Simulation summary

Ti4SbN2S (P-6m2), Vac_N^0, 32-site supercell, all Δμ = 0 relative to the elemental phases | r2SCAN+SOC | formation energy: 4.26 eV
HfZr12Zn3 (P4/mmm), Vac_Zr^0 (site 2 of 5), 32-site supercell, all Δμ = 0 relative to the elemental phases | HSE06 (remark: doubtful: it includes the strain energy of another functional's geometry) | formation energy: 1.48 eV
Zr2CN (P3m1), neutral Zr vacancy (site 3 of 6), 36-atom cell, from the pure elements | r²SCAN | formation energy: 5.86 eV
Mg2YAu (F-43m), neutral Mg-on-Y antisite, 32-atom cell, from the pure elements | r²SCAN | formation energy: 1.21 eV
Y3Cu2Ga7 (R-3m), Vac_Ga^0 (6-fold site), 48-site supercell, all Δμ = 0 relative to the elemental phases | r2SCAN+SOC (remark: doubtful: it includes the strain energy of another functional's geometry) | formation energy: 1.41 eV
graţianite (MnBi2S4), Vac_Bi^0 (6-fold site), 28-site supercell, all Δμ = 0 relative to the elemental phases | LDA (remark: not the ground state; doubtful: it includes the strain energy of another functional's geometry) | formation energy: 1.69 eV
hexagonal trinickel nitride, Vac_N^0, N-rich limit, 24-atom supercell | PET-OMat-S (machine-learned potential) | formation energy: 0.32 eV
HfSTe (P2_1/m), Cu_i^0, 24-site supercell, all Δμ = 0 relative to the elemental phases | optB88-vdW (remark: doubtful: it includes the strain energy of another functional's geometry) | formation energy: 0.74 eV
Mg2Cd3HgTe6 (P-4m2), Cd_Te^0 (site 2 of 3), 24-site supercell, all Δμ = 0 relative to the elemental phases | r²SCAN | formation energy: 3.94 eV
ZrMnRh2 (P4/mmm), Rh_Mn^0, 32-site supercell, all Δμ = 0 relative to the elemental phases | MACE-MPA-0 (machine-learned potential) (remark: not the ground state) | formation energy: 0.00 eV
AgAuS2 (C2/m), neutral Au vacancy, 36-atom cell, from the pure elements | HSE06 (remark: doubtful: it includes the strain energy of another functional's geometry) | formation energy: 2.96 eV
La5Ge2Te (Fmmm), neutral Ge-on-Te antisite, 32-atom cell, from the pure elements | PBEsol | formation energy: 1.35 eV
Hf3B2Bi (P6_3/mmc), Vac_Bi^0, 36-site supercell, all Δμ = 0 relative to the elemental phases | TM (remark: doubtful: it includes the strain energy of another functional's geometry) | formation energy: 2.55 eV
Zr3AlCN (P-3m1), Vac_C^0, 36-site supercell, all Δμ = 0 relative to the elemental phases | PBEsol | formation energy: 2.50 eV
La2ScZrAs4 (P2/m), Vac_Zr^0, 32-site supercell, all Δμ = 0 relative to the elemental phases | BEEF-vdW (remark: doubtful: it includes the strain energy of another functional's geometry) | formation energy: 4.25 eV
V2Ru (P-3m1), Va_V^0 (next to 8 V), V-rich limit, 36-atom supercell | r2SCAN+SOC (remark: doubtful: it includes the strain energy of another functional's geometry) | formation energy: 2.44 eV
Ni6HfGe4 (P-6m2), Vac_Ni^0 (11-fold site), 33-site supercell, all Δμ = 0 relative to the elemental phases | vdW-DF-cx (remark: doubtful: it includes the strain energy of another functional's geometry) | formation energy: 1.15 eV
YAu5 (F-43m), neutral Y vacancy, 24-atom cell, Y-rich | r²SCAN | formation energy: 3.51 eV
In3Ga3As2Sb4 (P3m1), neutral Ga vacancy (site 3 of 3), 36-atom cell, from the pure elements | PET-OMat-S+D3(BJ) (machine-learned potential) | formation energy: 2.13 eV
YZr2Pd9 (P4/mmm), Zr_Pd^0 (site 1 of 4), 24-site supercell, all Δμ = 0 relative to the elemental phases | r²SCAN | formation energy: 3.42 eV
GdCu2O4 (I4_1/a), Vac_Gd^0, 28-site supercell, all Δμ = 0 relative to the elemental phases | r²SCAN | formation energy: 11.32 eV
TaWMo4Al2 (R-3m), neutral Al vacancy, 32-atom cell, from the pure elements | r²SCAN (remark: doubtful) | formation energy: 2.30 eV
RhZn7 (Fm-3m), Vac_Zn^0 (next to 12 Zn), Rh-rich limit, 32-atom supercell | r2SCAN+D3(BJ)-ATM | formation energy: -0.13 eV
CaAgF4 (C2/c), Vac_Ag^0, 24-site supercell, all Δμ = 0 relative to the elemental phases | PBEsol+D3(BJ) | formation energy: 2.54 eV
MnCo4Ga3 (R-3m), Vac_Mn^0, 32-site supercell, all Δμ = 0 relative to the elemental phases | PBEsol | formation energy: 1.90 eV
ordered Ga0.4Al0.6 (R-3m), Vac_Al^0 (next to 6 Al and 6 Ga), Al-rich limit, 65-atom supercell | r²SCAN | formation energy: 0.09 eV
ordered SnTe0.25S1.75, Vac_S^0 (site 3 of 3) in a sheet, 36-site supercell, all Δμ = 0 relative to the elemental phases | r2SCAN+D3(BJ) (remark: doubtful: it includes the strain energy of another functional's geometry) | formation energy: 2.79 eV
Ti5CrC2N4 (P1), Vac_C^0 (next to 2 Cr and 4 Ti), 24-site supercell, all Δμ = 0 relative to the elemental phases | HSE06 (remark: doubtful: it includes the strain energy of another functional's geometry) | formation energy: 0.95 eV
MgHgS2 (I-42d), neutral Mg vacancy, 40-atom cell, from the pure elements | PBEsol (remark: doubtful) | formation energy: 5.53 eV
InAl4P4Sb (R3m), Vac_Sb^0, 40-site supercell, all Δμ = 0 relative to the elemental phases | PBEsol | formation energy: 2.31 eV
InGaSe3 (Cc), neutral Se vacancy (next to 1 Ga and 1 In), 30-atom cell, from the pure elements | PET-OMat-S (machine-learned potential) | formation energy: 1.20 eV
In2Ga2S3Se (R3m), neutral Se vacancy, 32-atom cell, from the pure elements | r2SCAN+D3(BJ) | formation energy: 3.36 eV